[LAK on r2SCAN geometries] amorphous Ga-Zn-O with Ga:Zn = 5:1, Ga atom (bonded to 4 O; 3.46 Å from the defect) at an O vacancy holding one H (charge +1; as H on metal; the missing O was bonded to 3 Ga; nearest metals Ga at 1.7 Å, Ga at 1.8 Å, Ga at 2.6 Å, Ga at 3.3 Å and Ga at 3.4 Å) (remark: such values missed their lab check; a learned potential made the glass; includes a lasting rearrangement of the glass): C_Q (e²qQ/h) of ⁷¹Ga = -13.2 MHz
[r2SCAN ΔSCF] zinc-blende GaP [F-43m], N_P–Zn_Ga center, charge -1, atom: N with 3 Ga at 2.01 Å and 1 Zn at 2.13 Å, part of the defect (remark: such values missed their lab check; one k-point can split like atoms by about 0.3 eV): N 1s core-level shift with respect to N_P in the 0 charge state = -0.64 eV, initial-state contribution to the N 1s core-level shift relative to substitutional N on the P site in charge state 0 = -0.68 eV, final-state contribution to the N 1s core-level shift relative to N on the P site in charge state 0 = 0.04 eV
[HISS] diamond-cubic Ge [Fd-3m], P_Ge–Sb_Ge center, net magnetization 0 μB (q = +2), 1 μB (q = +1) (remark: one charge is never the lowest (negative U); the pair isn't bound at some charges): ΔQ (+2/+1) = 2.67 amu^½ Å, largest shift in atomic position between the relaxed +2 and +1 charge states = 0.23 Å
[ωB97M-V/SMD//B3LYP-D4 with no outer waters] [Ir(C5H7O2)(H2O)4]²⁺ in aqueous solution, octahedral, singlet, ligand bound by 2 carbonyl O; ligand, in any protonation state: acetylacetonate: Wiberg index for Ir bonding to the carbonyl O of the ligand = 0.48, smallest Ir–O(water) Wiberg bond index (WBI) = 0.32, max. WBI(Ir–OH2) = 0.38
[HSE06] monoclinic HfO2, Sn_Hf–Cu_i center, charge 0, spin 1/2, about C1 symmetry, nucleus: Cu with 3 O at 1.97 to 2.03 Å, 1 Sn at 2.45 Å and 2 Hf at 2.75 Å, part of the defect, 2.45 Å from the atom with the most spin (remark: transition-metal guests' couplings missed their lab check; this charge is never the stable one; much of the isotropic part may be the PAW potential's error; the orbital term is left out, and may be large): ⁶³Cu HFC principal component of least magnitude = 189 MHz, principal copper-63 hyperfine component of intermediate magnitude = 228 MHz, ⁶³Cu principal hyperfine coupling constant (largest in magnitude) = 307 MHz, core spin-polarization contribution to A_iso(⁶³Cu) = -9.75 MHz
[optB88-vdW//rev-vdW-DF2] C2H2* dissociation to CHC* and H* on C54-phase TiSi2(131) with mixed Si/Ti termination (indexed with a < b < c) (remark: not checked against measurements): ΔE of reaction with adsorbates at infinite separation = 0.64 eV
[binary-encounter-Bethe (BEB) theory on Hartree-Fock orbitals with an ωB97M-V threshold] gaseous VCl3(OtBu), name: (tert-butoxo)trichlorovanadium (remark: not checked against measurements; its ionization threshold is unsure): k_ion (Maxwellian electrons, kBT = 2 eV) = 2.9e-16 m³/s, k_ion (Maxwellian electrons, kBT = 3 eV) = 2.9e-15 m³/s, k_ion (Maxwellian electrons, kBT = 5 eV) = 2.3e-14 m³/s, k_ion (Maxwellian electrons, kBT = 10 eV) = 1.4e-13 m³/s
[HSE06 on r2SCAN geometries] amorphous Ga-Zn-O with Ga:Zn = 1:2, Zn atom (bonded to 4 O; 3.20 Å from the defect) at an O vacancy (charge +2; the missing O was bonded to 2 Ga and 2 Zn; nearest metals Zn at 2.1 Å, Ga at 2.5 Å, Ga at 2.6 Å, Ga at 2.6 Å and Zn at 2.7 Å) (remark: such values missed their lab check; a learned potential made the glass): C_Q(⁶⁷Zn) = 16.0 MHz
[r2SCAN on r2SCAN+rVV10 geometries] amorphous Si2N2O terminated with 1.7 NH2, 3.4 OH and 3.4 NH per nm², C atom (bonded to 3 H and In; one of 3 alike) of intact adsorbed InMe3, adsorbed at an areal density of 0.85/nm² (remark: one small patch, and a learned potential made the glass; the surface is metastable, as it has a lower form): ground-state QTAIM charge of C = -0.45 e, final-state Bader charge of C, including the core-hole charge = -1.22 e, screening electrons gained by the adsorbate with the core hole (Bader count, which overstates charge transfer) = 0.09, difference between the highest and lowest initial-state C 1s shifts of like atoms = 0.07 eV
[r2SCAN on r2SCAN+rVV10 geometries] non-crystalline silicon oxycarbide containing 9 atom % C but no H (simulation cell Si42C10O64), reaction Si-C + HCl → Si-Cl + H-C of one molecule with one Si-C bond, one 1.88 Å Si–C bond chosen for a low-energy product, attacked Si bonded to 3 O + 1 C, leaving C bonded to 4 Si, its other bonds at 108°, 110° and 128° to the reacting bond (remark: the same calculation in r2SCAN+rVV10 missed its lab check on reaction energies; the glass is a bond-switching model): energy of the product minus that of the free molecule plus the empty glass = -1.60 eV
[PBEsol] cuprite (Cu2O), interstitial Ca diffusion, path: the lowest for long-range travel, charge +2 (remark: not checked against measurements): migration barrier = 0.18 eV
[LAK on r2SCAN geometries] amorphous phase of In-Ga-Zn-O with 1:1:4 cation stoichiometry, Zn atom (bonded to 4 O; 3.63 Å from the defect) at interstitial H (charge -1; as a hydroxyl; nearest metals Zn at 2.5 Å, Zn at 2.5 Å, Zn at 2.5 Å, Zn at 2.8 Å and Ga at 3.2 Å) (remark: such values missed their lab check; a learned potential made the glass; it may ionize in a larger cell; metals trap two of the electrons, and in HSE06 such forms are almost never as stable as charge +1; the sign means little, as η is near 1): C_Q(⁶⁷Zn) = 13.9 MHz